HSE06 run on beta-Ga2O3, nearest-neighbor Hf_{Ga}–Li_{Ga} pair, charge 0, spin 1/2, on the Ga site with 6 O at a mean 2.00 Å and the Ga site with 6 O at a mean 2.00 Å, about C1 symmetry, nucleus: O with 3 Ga at 1.84 to 1.96 Å, 2.99 Å from the atom with the most spin finished: ¹⁷O isotropic hyperfine coupling constant = -5.80 MHz, ¹⁷O anisotropic hfi parameter (A∥ − a)/2 = -4.79 MHz, ¹⁷O NQCC = 4.69 MHz, ηQ = 0.43, spin-up minus spin-down electron count in the atom's Voronoi cell = 0.025 electrons, s-orbital spin population in the atom's PAW sphere = 0.001 electrons
HSE06 run on baddeleyite-type HfO2, Rh_{Hf} defect, charge 0, spin 1/2, about C1 symmetry, nucleus: Rh with 6 O at 1.91 to 2.17 Å, part of the defect and with the most spin (remark: transition-metal guests' couplings missed their lab check; the orbital term is left out, and may be large) finished: principal component of the ¹⁰³Rh A tensor smallest in absolute value = 0.54 MHz, rhodium-103 principal hyperfine constant of middle magnitude = 35.5 MHz, rhodium-103 principal hyperfine constant largest in magnitude = 81.9 MHz, core-polarization contribution to the ¹⁰³Rh Fermi-contact hyperfine term = 15.3 MHz
r2SCAN run on NbN in #187, palladium diffusion via vacancies, substitutional on the Nb site, paired with V_Nb finished: Bader charge on Pd at the saddle point = 0.08 e, local magnetic moment on Pd in the transition state = 0 μB, saddle-point relaxation volume = -1.1 Å^3, shortest Pd-N interatomic distance at the saddle point = 2.35 Å, shortest Pd-Nb interatomic distance at the saddle point = 2.83 Å
r²SCAN+rVV10 run on α-cristobalite SiO2(101) surface with 4.9 single silanol groups per nm², gain peak (mostly the C-H stretch of CH2 bonded to C and N) in the infrared difference spectrum (after less before, reacting groups only, field normal to the surface, 20 cm-1 line width) of the step O-H* + SiMe3(NC4H8) → O-SiMe2(NC4H8)* + CH4, supercell cross-section 1.6 nm² (remark: such values missed their lab check in r2SCAN+rVV10; the product may have lower forms) finished: harmonic vibrational frequency = 2955 cm⁻¹